DFT results

At the r2SCAN meta-GGA level, tetragonal Al₄Co₅Ge (P4/mmm) shows a minimum optical phonon frequency ω_min at the Γ point (imaginary modes negative) of 93.44 cm^-1. At the r2SCAN meta-GGA level, tetragonal Pt₈Co (I4/mmm) (+1.5% biaxial strain in the (001) plane, other dimensions held) shows a minimum optical phonon frequency ω_min at the Γ point (imaginary modes negative) of 80.54 cm^-1. At the vdW-DF2 level, rhombohedral Sn₂BaN₂ (R3̄m) (remark: doubtful: it relaxed to a cell whose proportions differ from the given one's by over 8%) shows a minimum optical phonon frequency ω_min at the Γ point (imaginary modes negative) of 50.09 cm^-1. According to r²SCAN+rVV10, monoclinic GaTlSSe (C2/m) (+1.5% uniaxial strain along [100]) has a minimum optical phonon frequency ω_min at the Γ point (imaginary modes negative) of 34.55 cm^-1.